{"compound": "LaPoBr", "space_group": "Pnma", "method": "r2SCAN+rVV10", "main component Vzz of the EFG tensor at La [×10²¹ V/m²]": 1.28, "ηQ(La)": 0.15, "absolute value of eQV_zz/h at the lanthanum nucleus [MHz]": 6.39, "highest-frequency La NQR line [MHz]": 1.37, "main component Vzz of the EFG tensor at Po [×10²¹ V/m²]": -16.6, "ηQ(Po)": 0.16}
{"compound": "tetragonal BCaRh", "space_group": "#129", "method": "r2SCAN+rVV10", "orbital-resolved DOS at EF for Ca 3d (eV⁻¹ per Ca atom)": 0.17, "orbital-resolved DOS at EF for Rh 4d (eV⁻¹ per Rh atom)": 0.11, "orbital-resolved DOS at EF for B 2p (eV⁻¹ per B atom)": 0.13}